Calculated properties

Cs2PtH6 (Fm-3m), (110) surface, 6.3 Å film by PBEsol → γ_surf 0.2 J m⁻²
InScO₃ (C2/m), (100) facet, 23.0 Å film by LDA (remark: doubtful: it includes the strain energy of another functional's geometry) → γ_surf 1.3 J m⁻²
stishovite (SiO₂), (100) facet, 4.2 Å film by RPBE+D3 (remark: doubtful: it includes the strain energy of another functional's geometry) → γ_surf 1.2 J m⁻² [measured: SiO2 (amorphous): mean surface energy 0.259 J/m² (296 K, surface enthalpy, dried precipitated silica gel, heat of solution calorimetry)]
Cd2SSe (P4/mmm), (110) surface, 11.1 Å film by WC (remark: doubtful: it includes the strain energy of another functional's geometry) → γ_surf 0.3 J m⁻²
AgPt₃Au₂ (C2), (100) facet, 7.0 Å film by EAM (force field) → γ_surf 1.4 J m⁻²
Ga₃As₂Sb (Imm2), (100) facet, 6.2 Å film by PBE (remark: doubtful: it includes the strain energy of another functional's geometry) → γ_surf 0.6 J m⁻²
AgI (Fm-3m), (110) surface, 12.7 Å film by PBEsol → γ_surf 0.3 J m⁻²
Cu (Fm-3m), (001) surface, 7.1 Å film by EAM (force field) → γ_surf 1.3 J m⁻² [measured: Cu (Fm-3m): mean surface energy 1.7 J/m² (solid-vapor)]
Zn₄SSe₃ (R3m), (112̄0) facet, 7.9 Å film by r2SCAN (remark: doubtful: it includes the strain energy of another functional's geometry) → γ_surf 0.4 J m⁻²
CoNiGeSi (Pmn2₁), (010) facet, 5.3 Å film by AM05 (remark: doubtful: it includes the strain energy of another functional's geometry) → γ_surf 2.4 J m⁻²
rock-salt LaSb (Fm-3m), (001) surface, 19.4 Å film by MACE-MPA-0 (machine-learned potential) → γ_surf 0.5 J m⁻²
FeRu (P4/mmm), (110) facet, 3.6 Å film by PBE (remark: doubtful: it includes the strain energy of another functional's geometry) → γ_surf 3.1 J m⁻²
NaCl-type CaTe, (001) facet, 18.9 Å film by PET-OMAD-S (machine-learned potential) → γ_surf 0.3 J m⁻²
Co₅Pt (P2/m), (001) facet, 12.2 Å film by PET-OMat-S (machine-learned potential) → γ_surf 2.3 J m⁻²
CsSi (Cmcm), (001) facet, 9.7 Å film by SevenNet-0 (machine-learned potential) → γ_surf 0.3 J m⁻²
corundum-type In2O3 (R-3c), (0001) surface, 14.8 Å film by r2SCAN → γ_surf 1.4 J m⁻²
In₂GaN₂As (P3m1), (112̄0) facet, 5.4 Å film by PBEsol → γ_surf 0.6 J m⁻²
NiAs2 (C2/c), (001) surface, 10.5 Å film by PBEsol → γ_surf 1.2 J m⁻²
orthorhombic NiGe (Pnma), (001) surface, 11.5 Å film by PBEsol → γ_surf 1.7 J m⁻²
Y₂CoAgSb₂ (R3m), (112̄0) facet, 6.8 Å film by WC (remark: doubtful: it includes the strain energy of another functional's geometry) → γ_surf 1.3 J m⁻²
W₃GeSi₅ (Fmm2), (010) facet, 13.7 Å film by PBEsol → γ_surf 2.6 J m⁻²
monoclinic HfO2 (P21/c), (010) surface, 10.3 Å film by PET-OMat-S (machine-learned potential) → γ_surf 2.4 J m⁻²
zinc blende HfC, (110) facet, 3.6 Å film by PBEsol (remark: doubtful: it includes the strain energy of another functional's geometry) → γ_surf 2.1 J m⁻² [measured: HfC (phase not stated): mean surface energy 1.825 J/m² (1773 K, multiphase equilibrium)]
Al₂Cu (Pmmm), (110) facet, 8.7 Å film by PBEsol → γ_surf 1.0 J m⁻²